crystal & symmetry & method & volume [Å³ per atom] \\
\hline
triclinic Rb$_7$NaZn$_2$O$_6$ (rubidium sodium zinc oxide) & P$\bar{1}$ & r2SCAN+rVV10 & 20.5 \\
double perovskite CdBa$_2$TeO$_6$ & - & r2SCAN+rVV10 & 14.5 \\
orthorhombic bromine monochloride & Cmcm & rev-vdW-DF2 & 28.6 \\
orthorhombic TiVSi$_4$ (titanium vanadium silicide) & F222 & DFT-PBEsol & 13.1 \\